We ran DFT-r2SCAN on Li₂La₂PdPt₃O₈ [No. 25] and found that its bulk modulus is 149 GPa. When GdAu3O6 [C2/c] is calculated with DFT-r2SCAN, the bulk modulus is 109 GPa. We ran DFT-r2SCAN on Mg₂NbO₂F₃ [No. 6] and found that its bulk modulus is 84 GPa. When NaAgIn₂S₄ [No. 74] is calculated with DFT-r2SCAN, the bulk modulus is 67 GPa. We ran r2SCAN+U on Co₂Pt₃O₈ [No. 212] and found that its bulk modulus is 143 GPa. When Cu₂Pa₄O₁₁ [No. 20] is calculated with r2SCAN+U, the bulk modulus is 134 GPa. We ran DFT-r2SCAN on RaO [Fm-3m] and found that its bulk modulus is 68 GPa. We ran DFT-r2SCAN on Nb₇Bi [No. 200] and found that its bulk modulus is 170 GPa. When Fe₂Al₂SiTe₂ [No. 11] is calculated with DFT-r2SCAN, the bulk modulus is 36 GPa. We ran DFT-PBEsol on Ru3OsSi4 [Im-3m] and found that its bulk modulus is 287 GPa. When Ni₂Al [No. 225] is calculated with DFT-PBEsol, the bulk modulus is 140 GPa. We ran DFT-r2SCAN on BeZn₈As₆ [No. 2] and found that its bulk modulus is 64 GPa.